We ran an optimally tuned hybrid (PBE-based) on Li3Ba2AgTe4 in Pmc2_1, no. 26 and found that its tuned short-range Fock exchange fraction α is 42.7 % and its spread of the WF selected for tuning is 3.31 Å².

We ran an optimally tuned hybrid (PBE-based) on MgIn2SnO6 in Ibca, no. 73 and found that its tuned short-range Fock exchange fraction α is 24.0 % and its spread of the WF selected for tuning is 1.27 Å².

We ran an optimally tuned hybrid (PBE-based) on RbZnInAs2 in Pnma, no. 62 and found that its tuned short-range Fock exchange fraction α is 26.0 % and its spread of the WF selected for tuning is 3.82 Å².

When Sc2WN4 in Fd-3m is calculated with an optimally tuned hybrid (PBE-based), the tuned short-range Fock exchange fraction α is 15.7 % and the spread of the WF selected for tuning is 1.79 Å².

When BeTe in F-43m, no. 216 is calculated with an optimally tuned hybrid (PBE-based), the tuned short-range Fock exchange fraction α is 35.2 % and the spread of the WF selected for tuning is 2.81 Å².

When GaAlGeSiAs2 in P3m1, no. 156 is calculated with an optimally tuned hybrid (PBE-based), the tuned short-range Fock exchange fraction α is 25.5 % and the spread of the WF selected for tuning is 3.51 Å².

When InGaO3 in R3c is calculated with an optimally tuned hybrid (PBE-based), the tuned short-range Fock exchange fraction α is 23.4 % and the spread of the WF selected for tuning is 1.29 Å².

When Be5Te4S in Cc, no. 9 is calculated with an optimally tuned hybrid (PBE-based), the tuned short-range Fock exchange fraction α is 35.9 % and the spread of the WF selected for tuning is 2.91 Å².